Computed values

hybrid DFT (HSE06) predicts that the (001) surface of Au3O4 in P21/c (8.1 Å film) has a density of states within about 0.2 eV of the Fermi level of 0.405 states/eV per atom.
DFT (r2SCAN) predicts that a (1 1 0)-oriented GdPdBi surface in No. 216 (11.8 Å thick) has a density of states within about 0.2 eV of the Fermi level of 0.132 states/eV per atom, a spin polarisation near the Fermi level of 40.14 % and a largest spin moment on one atom of 7.093 μB.
DFT (PBEsol) gives a (1 1 0)-oriented Pt<sub>5</sub>Ni<sub>4</sub> surface in No. 139 (22.7 Å thick) a density of states within about 0.2 eV of the Fermi level of 1.586 states/eV per atom, a spin polarisation near the Fermi level of -46.68 % and a largest spin moment on one atom of 0.782 μB.
DFT (r2SCAN) gives a (10-10)-oriented Ni<sub>2</sub>AuIn surface in No. 183 (10.2 Å thick) a density of states within about 0.2 eV of the Fermi level of 0.652 states/eV per atom.